Simulation summary

| Compound | Symmetry | System | Method | Remark | Magnetic moment [μB/atom] |
|---|---|---|---|---|---|
| PtGdSi | I41md | (110) face, 5.8 Å thick | HSE06 hybrid DFT | - | 2.45 |
| Mn4GaC2As | P-6m2 | (11-20) surface, 4.4 Å film | GGA-PBEsol | - | 1.12 |
| Cu4MnSc5 | P4/mmm | - | r2SCAN+rVV10 | - | 0.30 |
| AlFeCr2 | F-43m | (110) face, 8.0 Å thick | GGA-PBEsol | doubtful | 0.44 |